formula & space group & system & method & remark & result \\
\hline
the gas-phase dissociative electron attachment e⁻ + Mo(PF3)5 → Mo(PF3)4 + PF3⁻ & - & - & r2SCAN-D4//ωB97X-D3(BJ) & not checked against measurements & thermodynamic energy threshold E$_{thr}$ at 0 K 1.88 eV \\
H⁻ + Al(NH$_{2}$)⁺ ion-pair channel of gas-phase AlH(NH$_{2}$) under electron impact & - & - & r2SCAN-D4//ωB97X-D3(BJ) & not checked against measurements & thermodynamic energy threshold E$_{thr}$ at 0 K 9.51 eV \\
the aqueous cleavage of the Ge-Ge bond of GeH2(OH)-GeH3 (a cluster model of germanium) by OH⁻ & - & 3 further explicit waters, etchant at 1 mol/L, associative path & ωB97M-V/SMD//B3LYP-D4 & this method missed its lab check; ωB97M-V's barriers for Ge and SiGe are far above those from measured etch rates & gas-phase electronic energy term in the Gibbs free energy barrier ΔG‡ at 25 °C -39.4 kJ mol⁻¹; continuum solvation component of the Gibbs free energy barrier at 25 °C 72.4 kJ mol⁻¹; zero-point energy contribution to the Gibbs free energy of activation at 25 °C -3.8 kJ mol⁻¹; thermal enthalpy component of the free energy barrier at 25 °C 0.1 kJ mol⁻¹; entropic contribution (−TΔS‡) to the Gibbs free energy of activation at 25 °C 49.1 kJ mol⁻¹ \\
cuprite cuprous oxide & - & point defect Gd$_{\mathrm{Cu}}$, using elemental reference phases for the atomic chemical potentials & r2SCAN with HSE06 band edges & not converged with the cell's size; the guest's 4f shell is frozen; not checked against measurements & energy of defect formation with the Fermi level at the gap centre -3.15 eV; ground-state defect charge for E$_{F}$ − E$_{V}$ = E$_{g}$/2 2 e \\
gaseous AsMe2(iBu) & - & - & PBE0-D3(BJ) & - & r$_{min}$(As–C), centre to ligand 1.964 Å; upper end of the range of central As to ligand C distances 1.974 Å; IAO partial charge of the central As atom 0.54 e; q$_{Bader}$(As), central atom 0.89 e \\
CH3NCHC(CH2)O adsorbed on Ni-terminated δ-Ni2Si(100) (axes b < a < c) & - & - & optB88-vdW//rev-vdW-DF2 & the same calculation in rev-vdW-DF2 missed its lab check & formation energy ΔE$_{f}$ with respect to gaseous CH$_{4}$, H$_{2}$O, NH$_{3}$ and H$_{2}$ 3.66 eV \\
RuO4 adsorbed on bare α-Al2O3(0001) & - & coverage 0.73 per nm², intact & r2SCAN+rVV10 & the gap nearly closes, so it's sensitive to the cell and method & closest bonding distance of adsorbate O to surface Al 1.95 Å; largest change in Ru-O bond length on adsorption 0.077 Å \\
W(CH$_{2}$)_ads → W_ads + CH$_{2}$_ads on tungsten (110) & - & - & optB88-vdW//rev-vdW-DF2 & the same calculation in rev-vdW-DF2 missed its lab check & E$_{a}$ from the adsorbed reactant 0.21 eV \\
adlayer of CHC on the Al-terminated (110) surface of Al$_{3}$Ti & - & periodic surface cell of 1.4 square nanometres & optB88-vdW//rev-vdW-DF2 & not checked against measurements; the surface itself rearranges & E$_{form}$ per adsorbate (mean, 4.3 nm⁻², reference states CH$_{4}$(g), H$_{2}$(g)) 2.77 eV; E$_{form}$ per adsorbate (mean, 5.0 nm⁻², reference states CH$_{4}$(g), H$_{2}$(g)) 2.78 eV; E$_{form}$ per adsorbate (mean, 5.7 nm⁻², reference states CH$_{4}$(g), H$_{2}$(g)) 2.85 eV; E$_{form}$ per adsorbate (mean, 7.1 nm⁻², reference states CH$_{4}$(g), H$_{2}$(g)) 2.96 eV \\
InAl$_{7}$N$_{8}$ & Cm, No. 8 & point defect Au$_{\mathrm{Al}}$, ordered-alloy cell, site 4b, N coordination number 4, mean interatomic distance to these N atoms 1.90 Å & DD-RSH-CAM & spin-orbit coupling matters here, and is left out; less sure for a partly filled d or f shell & trap level E$_{t}$ − E$_{v}$ (-/2-) 3.14 eV; trap depth E$_{c}$ − E$_{t}$ (-/2-) 2.09 eV \\
splitting of CCHC(O)CHC* into co-products CCHCO* and CHC* on the (0001) face of ruthenium & - & - & r2SCAN+rVV10//rev-vdW-DF2 & not checked against measurements & Δ$_{r}$E for separately adsorbed species 0.10 eV \\
hydroxylated wz-ZnO(0001) (5.6 μ-OH nm⁻²) & - & O atom (in ClMoO2; bonded to Mo) of the adsorbed product of the step O-H* + MoO2Cl2 → O-MoO2Cl* + HCl, adsorption density 0.92 nm⁻² & r2SCAN ΔSCF on r2SCAN+rVV10 geometries & its lab check passed, but had no case like this; the slab has an unscreened polarization field; the slab's own field lowers the top's lines by roughly 0.2 eV against the substrate's; the product may have lower forms & initial-state O 1s chemical shift referenced to the substrate signal 0.71 eV \\
I_Cu in the outermost atomic layer of Cu(100) & - & optimized geometry has I off its nominal site & BEEF-vdW on rescaled rev-vdW-DF2 geometries & the same calculation in rev-vdW-DF2 missed its lab check on pure metals; metastable, as the impurity lies lower away from the site & reaction energy for substituting I for Cu, consuming HI(g) and yielding ½ H$_{2}$(g) and Cu(s) -1.20 eV; ΔE$_{seg}$ (this site minus the equivalent site at 5.4 Å depth) -3.48 eV \\
amorphous InGaZnO4 (cooled at 3 K/ps) & - & O atom (bonded to 1 Ga and 3 Zn; 3.02 Å from the defect) at interstitial H (charge -1; as a hydroxyl; nearest metals Ga at 2.4 Å, Zn at 2.5 Å, Ga at 2.5 Å, Zn at 2.7 Å and Zn at 2.8 Å) & DFT-r2SCAN & not checked against measurements; a learned potential made the glass; it may ionize in a larger cell; metals trap two of the electrons, and in HSE06 such forms are almost never as stable as charge +1; includes a lasting rearrangement of the glass; without the cell's charged background, about 0.2 eV higher per unit of positive charge; with the core hole its sign may differ & initial-state O 1s core-level binding energy shift relative to the O average in the defect-free film 0.12 eV; initial-state oxygen 1s core-electron binding energy minus that of the same atom without the defect 0.00 eV \\
aqueous conversion of [Ni(C2H4O7P2)(H2O)4]²⁻ (octahedral, triplet, ligand bound by 2 phosphoryl O, protonated at alcohol O) to [Ni(C2H4O7P2)(H2O)3]²⁻ (square pyramidal, triplet, ligand bound by 2 phosphoryl O, protonated at alcohol O) & - & balanced by liquid water; ligand, in any protonation state: 1-hydroxyethane-1,1-diphosphonate & PBE0-D3(BJ)/SMD//B3LYP-D4 with no outer waters & not checked against measurements & standard Gibbs energy change at 25 °C 14.6 kJ mol⁻¹ \\
Pd2In3 & P-3m1 & - & DFT-PBEsol & not checked against measurements & EPC constant λ 0.241; transport electron-phonon coupling constant λ$_{tr}$ along a 0.255; transport electron-phonon coupling constant λ$_{tr}$ along c 0.241; Allen-Dynes logarithmic average phonon frequency 11.3 meV \\